First-principles data

MgO (space group Fm-3m), vacancy of Mg, charge -1, spin 1/2, about C4v symmetry, nucleus: Mg with 6 O at 2.02 to 2.15 Å, 2.15 Å from the atom with the most spin, mean of 4 alike | DD-PBE0 on HSE06 geometries (remark: HSE06, which gave the structure, may spread the hole too far; the isotropic part lacks core polarization) | ²⁵Mg isotropic hyperfine coupling constant: 2.06 MHz | magnesium-25 anisotropic HFCC b defined by A∥ = a<sub>iso</sub> + 2b: -0.25 MHz
corundum (Al<sub>2</sub>O<sub>3</sub>), Mg dopant on an Al site adjacent to an Al vacancy (Mg<sub>Al</sub>–V<sub>Al</sub>), charge -1, spin 1/2, about C1 symmetry, nucleus: Mg with 5 O at 1.90 to 2.07 Å, part of the defect, 3.74 Å from the atom with the most spin | DD-PBE0 on HSE06 geometries (remark: the ground state is unsure; the isotropic part lacks core polarization) | ²⁵Mg isotropic hyperfine coupling constant: 0.06 MHz | magnesium-25 anisotropic HFCC b defined by A∥ = a<sub>iso</sub> + 2b: -0.08 MHz
cubic C (space group Fd-3m), substitutional Mg dopant (Mg<sub>C</sub>), charge -1, spin 1/2, about C3v symmetry, nucleus: Mg with 12 C at 1.83 to 2.57 Å, part of the defect, 1.88 Å from the atom with the most spin | r2SCAN on HSE06 geometries (remark: the isotropic part lacks core polarization) | ²⁵Mg isotropic hyperfine coupling constant: 6.78 MHz | magnesium-25 anisotropic HFCC b defined by A∥ = a<sub>iso</sub> + 2b: -6.86 MHz
alpha-quartz SiO2 (space group P3221), F on O's site next to Mg on Si's site, charge 0, spin 1/2, about C1 symmetry, nucleus: Mg with 3 O at 1.82 to 1.99 Å and 1 F at 1.95 Å, part of the defect, 1.99 Å from the atom with the most spin | PBEsol on HSE06 geometries (remark: HSE06, which gave the structure, may spread the hole too far; the isotropic part lacks core polarization) | ²⁵Mg isotropic hyperfine coupling constant: 3.57 MHz | magnesium-25 anisotropic HFCC b defined by A∥ = a<sub>iso</sub> + 2b: -0.15 MHz